{"formula": "SnRaCl6", "sg": "No. 148", "xc": "r2SCAN+rVV10", "ρ_calc [g cm⁻³]": 4.39, "energy above the convex hull of competing phases [meV per atom]": -50, "energy of cohesion [eV atom⁻¹]": 3.53}
{"formula": "InPd", "sg": "No. 221", "xc": "DFT (PBE)", "ρ_calc [g cm⁻³]": 10.17, "energy of cohesion [eV atom⁻¹]": 3.50, "D(E_F) [per eV per atom]": 0.40}
{"formula": "MnCl2", "sg": "P-1", "measured": "MnCl2 (scacchite, R-3m): density 2.977 g/cm³ (298 K, specific gravity)", "xc": "r2SCAN+U", "ρ_calc [g cm⁻³]": 3.04, "energy above the convex hull of competing phases [meV per atom]": 13}
{"formula": "iron(II) chromate", "sg": "No. 65", "xc": "r2SCAN+U", "ρ_calc [g cm⁻³]": 4.86, "D(E_F) [per eV per atom]": 0.07}
{"formula": "arsenic", "sg": "No. 65", "case": "without spin polarization", "measured": "As (R-3m): cohesive energy 69 kcal/mol, or 2.99 eV per atom (0 K); As (grey, R-3m): density 5.73 g/cm³ (293 K)", "xc": "DFT (PBE)", "ρ_calc [g cm⁻³]": 6.04, "energy of cohesion [eV atom⁻¹]": 2.80, "D(E_F) [per eV per atom]": 0.46}
{"formula": "ordered B2Te0.5Se2.5", "sg": "No. 1", "xc": "r2SCAN+rVV10", "ρ_calc [g cm⁻³]": 3.64, "energy above the convex hull of competing phases [meV per atom]": 168, "energy of cohesion [eV atom⁻¹]": 4.15}
{"formula": "Ti3Br8", "sg": "No. 5", "xc": "r2SCAN+rVV10", "ρ_calc [g cm⁻³]": 4.44, "energy above the convex hull of competing phases [meV per atom]": -20, "energy of cohesion [eV atom⁻¹]": 3.86}
{"formula": "ReTl2F6", "sg": "No. 164", "xc": "DFT (r2SCAN)", "ρ_calc [g cm⁻³]": 7.87, "energy of cohesion [eV atom⁻¹]": 4.13}
{"formula": "Be4Pt4Ca", "sg": "No. 139", "xc": "DFT (r2SCAN)", "ρ_calc [g cm⁻³]": 11.44, "energy above the convex hull of competing phases [meV per atom]": 81, "energy of cohesion [eV atom⁻¹]": 5.20, "D(E_F) [per eV per atom]": 0.27}
{"formula": "MgK2S2", "sg": "No. 72", "xc": "DFT (r2SCAN)", "ρ_calc [g cm⁻³]": 2.01, "energy above the convex hull of competing phases [meV per atom]": -35, "energy of cohesion [eV atom⁻¹]": 3.38}
{"formula": "Ac7K4Cl25", "sg": "No. 11", "xc": "DFT (r2SCAN)", "ρ_calc [g cm⁻³]": 4.23, "energy above the convex hull of competing phases [meV per atom]": 2, "energy of cohesion [eV atom⁻¹]": 4.44}
{"formula": "Ga2Ru3Ge3", "sg": "No. 2", "xc": "DFT (r2SCAN)", "ρ_calc [g cm⁻³]": 9.11, "energy above the convex hull of competing phases [meV per atom]": 30, "energy of cohesion [eV atom⁻¹]": 4.86}
{"formula": "Tc2ScAs", "sg": "No. 63", "xc": "DFT (r2SCAN)", "ρ_calc [g cm⁻³]": 8.26, "energy above the convex hull of competing phases [meV per atom]": 361, "energy of cohesion [eV atom⁻¹]": 5.29, "D(E_F) [per eV per atom]": 0.65}
{"formula": "WZrLu2O8", "sg": "No. 121", "xc": "DFT (r2SCAN)", "ρ_calc [g cm⁻³]": 8.79, "energy above the convex hull of competing phases [meV per atom]": 62, "energy of cohesion [eV atom⁻¹]": 7.09}
{"formula": "spinel tricobalt tetroxide", "measured": "density 6.07 g/cm³ (288 to 298 K)", "xc": "r2SCAN+U+rVV10", "ρ_calc [g cm⁻³]": 6.10, "energy above the convex hull of competing phases [meV per atom]": -107}
{"formula": "CdHo5IO12", "sg": "No. 1", "xc": "DFT (PBE)", "ρ_calc [g cm⁻³]": 7.93, "energy above the convex hull of competing phases [meV per atom]": -49}
{"formula": "HgAgBr3", "sg": "No. 8", "xc": "r2SCAN+rVV10", "ρ_calc [g cm⁻³]": 6.34, "energy above the convex hull of competing phases [meV per atom]": 40, "energy of cohesion [eV atom⁻¹]": 2.13}
{"formula": "Heusler TiFe2Sb", "xc": "DFT (r2SCAN)", "ρ_calc [g cm⁻³]": 8.38, "energy above the convex hull of competing phases [meV per atom]": 137, "energy of cohesion [eV atom⁻¹]": 4.29, "D(E_F) [per eV per atom]": 0.29}
{"formula": "Rh3MnS6", "sg": "No. 4", "xc": "r2SCAN+rVV10", "ρ_calc [g cm⁻³]": 5.79, "energy above the convex hull of competing phases [meV per atom]": 50, "energy of cohesion [eV atom⁻¹]": 4.61, "D(E_F) [per eV per atom]": 0.26}
{"formula": "Pt3LaB", "sg": "No. 221", "xc": "DFT (PBE)", "ρ_calc [g cm⁻³]": 14.07, "energy above the convex hull of competing phases [meV per atom]": 215, "energy of cohesion [eV atom⁻¹]": 6.10, "D(E_F) [per eV per atom]": 0.66}
{"formula": "silver indium telluride", "sg": "No. 141", "measured": "AgInTe2 (I-42d): cohesive energy 2.68 eV per atom (mass spectrometry); AgInTe2 (chalcopyrite, I-42d): density 6.12 g/cm³ (X-ray)", "xc": "DFT (r2SCAN)", "ρ_calc [g cm⁻³]": 7.26, "energy above the convex hull of competing phases [meV per atom]": 124, "energy of cohesion [eV atom⁻¹]": 2.70, "D(E_F) [per eV per atom]": 0.37}
{"formula": "YNO4", "sg": "No. 141", "xc": "DFT (r2SCAN)", "ρ_calc [g cm⁻³]": 4.29, "energy above the convex hull of competing phases [meV per atom]": 292, "energy of cohesion [eV atom⁻¹]": 4.92}
{"formula": "Mn2F5", "sg": "No. 15", "measured": "Mn2F5 (phase not stated): density 3.93 g/cm³ (powder, X-ray density from the cell, X-ray diffraction)", "xc": "r2SCAN+U+rVV10", "ρ_calc [g cm⁻³]": 3.71, "energy above the convex hull of competing phases [meV per atom]": 3}
{"formula": "Li4SmMg3", "sg": "Cmcm", "xc": "DFT (r2SCAN)", "ρ_calc [g cm⁻³]": 2.27, "energy above the convex hull of competing phases [meV per atom]": 70, "D(E_F) [per eV per atom]": 0.59}